Calculated properties

- hexagonal Bi2Si3O9 (P6_3/m), substitutional Ag on the Bi site, 1 in 4: DFT (r2SCAN) energy of substitution 5.63 eV
- tetragonal Au2CuIn2Sn (P-4m2), substitutional Cd on the In site (4-fold site), 1 in 8: r2SCAN+SOC (remark: doubtful: it includes the strain energy of another functional's geometry) energy of substitution 0.33 eV
- orthorhombic K4ZnBi2 (C222_1), substitutional As on the Bi site, 1 in 8: DFT (PBEsol) energy of substitution -0.17 eV
- orthorhombic Cu2GeS3 (Imm2), substitutional P on the S site (next to 3 Cu and 1 Ge), 1 in 15: DFT (PBEsol) energy of substitution 0.97 eV
- γ-Ti3O5, substitutional Ca on the Ti site (site 2 of 2), 1 in 12: PET-OMat-S (machine-learned potential) energy of substitution -0.55 eV
- tetragonal AgAlTe2 (I-42d), substitutional P on the Al site, 1 in 8: hybrid DFT (HSE06) energy of substitution 3.14 eV
- ZnSnSb2 (I-42d), Cr substituting for Sn, 1 in 8: SevenNet-l3i5+D3(BJ) (machine-learned potential) energy of substitution 1.04 eV
- Hf4SSe6Te (P3m1), O substituting for Se (site 6 of 6), 1 in 24: HSE06+D3(BJ) (remark: doubtful: it includes the strain energy of another functional's geometry) energy of substitution -2.23 eV
- cubic IrNiSi (F-43m), substitutional Ga on the Si site, 1 in 8: DFT (r2SCAN) energy of substitution 1.62 eV
- Ni3Sn-type Ti3In, substitutional Y on the In site, 1 in 6: vdW-DF2 (remark: doubtful: it includes the strain energy of another functional's geometry) energy of substitution 1.16 eV
- orthorhombic YSc7N8 (Pmmm), substitutional Al on the Sc site (site 3 of 4), 1 in 14: rev-vdW-DF2 (remark: doubtful: it includes the strain energy of another functional's geometry) energy of substitution 2.59 eV
- trigonal Cd3Zn5S6Te2 (P3m1), substitutional P on the S site (site 2 of 6), 1 in 18: PET-OMat-S (machine-learned potential) energy of substitution 1.74 eV
- monoclinic Li2Ba2ZrS5 (C2/m), substitutional Ni on the Li site, 1 in 6: hybrid DFT (HSE06) (remark: doubtful: it includes the strain energy of another functional's geometry) energy of substitution 1.40 eV
- tetragonal NpCuPO (P4/nmm), substitutional Y on the Np site, 1 in 8: DFT (r2SCAN) energy of substitution -2.08 eV
- orthorhombic ordered LaP0.75Sb0.25 (Pmmm), substitutional Ge on the P site (site 2 of 2), 1 in 12: DFT (r2SCAN) energy of substitution 2.29 eV
- orthorhombic Ba2CuO3 (Immm), substitutional Zn on the Cu site, 1 in 5: hybrid DFT (HSE06) (remark: doubtful: the cells may differ in a second way, such as a distortion that only some of them made, so their differences needn't come from the stated change) energy of substitution -1.24 eV